DFT results

Si(100)-(2×1), with one NH2 and one H on each dimer, and every NH2 on the same side of the row, etch step (*Si)2(*SiH)Si(NH2) + HF(g) → (*Si)2SiF(NH2) + *SiH2 (HF breaking the Si-Si dimer bond), 1.18 nm² cell / r2SCAN+rVV10 (remark: this method missed its lab check on barriers; a higher saddle may lie on the way) / E(TS) − E(adsorbed reactants) 1.70 eV / saddle-point energy relative to the separated-reactant asymptote 0.90 eV / E<sub>a</sub> (reverse) 2.46 eV
a-TiO<sub>2</sub> (4.1 OH/nm²), reaction TiCl4 → TiCl3* + Cl*, 1.46 nm² cell / HSE06-D3(BJ)//r2SCAN+rVV10 (remark: r2SCAN+rVV10 missed its lab check on barriers; one patch of a glass that a learned potential made; the adsorbed molecule has a nearly broken bond) / E<sub>TS</sub> − E<sub>IS</sub>, with the adsorbed state as initial state (IS) 0.70 eV
Si0.5Ge0.5(100)-(2×1), with one H on each dimer atom, etch step (*Ge)2Si(OH)2 + H2O(g) + H2O(g) → (*Ge)Si(OH)3 + *GeH + H2O(g) (H2O breaking the Si-Ge back bond, with a second H2O as the proton's relay; once the site has reacted with 1 H2O), at the Si that starts bonded to O at 1.64, O at 1.65, Ge at 2.38 and Ge at 2.39 Å, whose 2.38 Å bond breaks, 1.22 nm² cell / RPBE//r2SCAN+rVV10 (remark: r2SCAN+rVV10 missed its lab check on barriers; a higher saddle may lie on the way; one random arrangement of the alloy; the saddle covers only part of the step) / E(TS) − E(adsorbed reactants) 1.61 eV / saddle-point energy relative to the separated-reactant asymptote 1.14 eV / reverse barrier from the adsorbed products 1.33 eV
α-AlF<sub>3</sub>(01-12) at the pentacoordinated surface site, ligand transfer F* + SiCl4 → Cl* + SiFCl3, which hands Cl to a top Al atom (originally bonded to 5 F), 1.92 nm² cell / ωB97M-V//r2SCAN+rVV10 (remark: r2SCAN+rVV10 missed its lab check on barriers) / forward activation barrier starting from the adsorbed reactant 0.26 eV / saddle-point energy relative to the separated reactants -0.41 eV / reverse barrier from the adsorbed products 0.23 eV
AlN(0001), with NH2 on three in four of the top Al atoms and NH3 on the rest, reaction N-H* + Ru(PhEt)(Et-chd) → N-Ru(PhEt)(Et-chd·H)* (Ru(PhEt)(Et-chd) = (1-ethyl-1,4-cyclohexadiene)(ethylbenzene)ruthenium), 1.00 nm² cell / optB88-vdW//r2SCAN+rVV10 (remark: r2SCAN+rVV10 missed its lab check on barriers; a lower path may exist; crowded by its periodic images; the polar slab has an unscreened field) / E<sub>TS</sub> − E<sub>IS</sub>, with the adsorbed state as initial state (IS) 2.73 eV
bare TiN(100), reaction C5H4N* + H2O → pyridine + OH* at a full inhibitor layer of pyridine (bound by pyridine → C5H4N* + ½ H2; 4.5 per nm²), 1.78 nm² cell / RPBE//r2SCAN+rVV10 (remark: r2SCAN+rVV10 missed its lab check on layers' densities and losses) / E<sub>TS</sub> − E<sub>IS</sub>, with the adsorbed state as initial state (IS) 0.24 eV / ΔE‡ relative to the separated reactants 0.17 eV / reaction energy to the adsorbed products, relative to the separated reactants -0.95 eV / ΔE<sub>r</sub> for non-interacting reactants going to non-interacting products -1.69 eV / by-product desorption energy -0.74 eV
methylated amorphous SiO<sub>2</sub> with 2.8 × 10¹⁴ Si-CH<sub>3</sub>/cm² and 1.4 × 10¹⁴ OH/cm² (SiOCH model), reaction O-H* + acetone → O-(acetone·H)*, 1.45 nm² cell / ωB97M-V//r2SCAN+rVV10 (remark: r2SCAN+rVV10 missed its lab check on barriers; one patch of a glass that a learned potential made; the slab may have a lower form) / E<sub>TS</sub> − E<sub>IS</sub>, with the adsorbed state as initial state (IS) 1.96 eV / ΔE‡ relative to the separated reactants 1.12 eV
a-Al<sub>2</sub>O<sub>3</sub> (7.2 OH/nm²), reaction C5H7O2* + H2 → Hacac + H* at a full inhibitor layer of acetylacetone (enol) (bound by Hacac + OH* → C5H7O2* + H2O; 3.6 per nm²), 1.11 nm² cell / r2SCAN+rVV10 (remark: this method missed its lab check on layers' densities and losses; one patch of a glass that a learned potential made; the slab has a lower form) / E<sub>TS</sub> − E<sub>IS</sub>, with the adsorbed state as initial state (IS) 1.77 eV / ΔE‡ relative to the separated reactants 1.63 eV / reaction energy to the adsorbed products, relative to the separated reactants 1.60 eV / ΔE<sub>r</sub> for non-interacting reactants going to non-interacting products 2.18 eV / by-product desorption energy 0.58 eV
amorphous Si<sub>2</sub>N<sub>2</sub>O slab bearing NH<sub>2</sub> (1.7 nm⁻²), OH (3.4 nm⁻²) and NH (3.4 nm⁻²), reaction OH* + BuSH → SBu* + H2O (BuSH = butanethiol), 1.18 nm² cell / r2SCAN+rVV10 (remark: this method missed its lab check on barriers; its edge-sharing tetrahedra may be unusually reactive; one patch of a glass that a learned potential made; the slab has a lower form) / E<sub>TS</sub> − E<sub>IS</sub>, with the adsorbed state as initial state (IS) 1.52 eV / ΔE‡ relative to the separated reactants 0.79 eV
Cu(111) (clean surface), reaction SiMe2(C2H4CF3)(NMe2) → SiMe2(C2H4CF3)* + NMe2* (SiMe2(C2H4CF3)(NMe2) = (dimethylamino)dimethyl(3,3,3-trifluoropropyl)silane), 0.88 nm² cell / rev-vdW-DF2//r2SCAN+rVV10 (remark: r2SCAN+rVV10 missed its lab check on barriers; crowded by its periodic images) / E<sub>TS</sub> − E<sub>IS</sub>, with the adsorbed state as initial state (IS) 1.80 eV / ΔE‡ relative to the separated reactants 1.02 eV
clean m-ZrO<sub>2</sub>(-111), etch step HF(g) → F (on 1 Zr) + H (on 1 O) (HF splitting its H-F bond, starting over Zr and O), 1.33 nm² cell / r2SCAN+rVV10 (remark: not checked against measurements; no saddle was found; the barrier from the intact adsorbed state is unknown) / E<sub>TS</sub> − E<sub>IS</sub> 0.00 eV
W(110) (clean surface), reaction C7H5O* + H2O → benzaldehyde + OH* at a full inhibitor layer of benzaldehyde (bound by benzaldehyde → C7H5O* + ½ H2; 2.0 per nm²), 1.48 nm² cell / rev-vdW-DF2//r2SCAN+rVV10 (remark: r2SCAN+rVV10 missed its lab check on layers' densities and losses; includes a rearrangement of the surface) / E<sub>TS</sub> − E<sub>IS</sub>, with the adsorbed state as initial state (IS) 0.39 eV
H/Ge(100)-(2×1) at one H per dimer atom, reaction Ge-H* + SiH2Cl2 → Ge-SiH2Cl* + HCl, 1.28 nm² cell / rev-vdW-DF2//r2SCAN+rVV10 (remark: r2SCAN+rVV10 missed its lab check on barriers) / E<sub>TS</sub> − E<sub>IS</sub>, with the adsorbed state as initial state (IS) 1.52 eV / ΔE‡ relative to the separated reactants 1.27 eV
clean Pd(111) slab, etch step XeF2(g) → F (on 3 Pd) + XeF (on 1 Pd) (XeF2 breaking its Xe-F bond), 1.05 nm² cell / r2SCAN+rVV10 (remark: not checked against measurements; no saddle was found; r2SCAN+rVV10's magnetism here may be an artefact) / E<sub>TS</sub> − E<sub>IS</sub> 0.00 eV
clean InAs(110), reaction Ga (adatom) + In (top layer) → Ga (top layer) + In (adatom) (an adatom's exchange into the top layer), 1.57 nm² cell / HSE06-D3(BJ)//r2SCAN+rVV10 (remark: not checked against measurements) / barrier height 0.98 eV / energy barrier of the reverse step 1.30 eV
amorphous WO<sub>3</sub> with an OH density of 4.1 nm⁻², as a model of native W oxide, reaction O-H* + Ru(PhEt)(Et-chd) → O-Ru(Et-chd)(PhEt·H)* (Ru(PhEt)(Et-chd) = (1-ethyl-1,4-cyclohexadiene)(ethylbenzene)ruthenium), 1.46 nm² cell / HSE06-D3(BJ)//r2SCAN+rVV10 (remark: r2SCAN+rVV10 missed its lab check on barriers; a lower path may exist; an electron probably moves on adsorption; crowded by its periodic images; its electronic state is in doubt; may be too low, as electrons probably enter the slab's coarsely sampled conduction band; one patch of a glass that a learned potential made; the adsorbed molecule is an ion) / E<sub>TS</sub> − E<sub>IS</sub>, with the adsorbed state as initial state (IS) 0.58 eV